CoAl (space group Pm-3m) | DFT-PBEsol (remark: not checked against measurements) | bulk ballistic conductance per area at 300 K (along [110]): 0.436 ×10¹⁵ S/m²
Mo (space group Im-3m) | DFT (r2SCAN) (remark: not checked against measurements) | bulk ballistic conductance per area at 300 K (along [1-1-1]): 1.20 ×10¹⁵ S/m²
IrAl (space group Pm-3m) | PBEsol + non-self-consistent spin-orbit coupling on rescaled r2SCAN geometries (remark: not checked against measurements) | bulk ballistic conductance per area at 300 K (along [100]): 0.326 ×10¹⁵ S/m²